Computed values

[HSE06 hybrid DFT] monoclinic gallium sesquioxide, O–Ge defect pair (O_{i}–Ge_{Ga}), lowest-energy configuration for each charge state (remark: not checked against measurements): lowest principal value of the elastic dipole tensor for q = -1, EF = E_VBM (positive = expansive) = 7.7 eV, intermediate principal component of the defect elastic dipole in charge state -1, Fermi energy at the valence-band maximum, positive for a defect that expands the host = 14.9 eV, P_max(q = -1, EF = E_VBM), largest eigenvalue of the elastic dipole tensor (positive = expansion) = 15.7 eV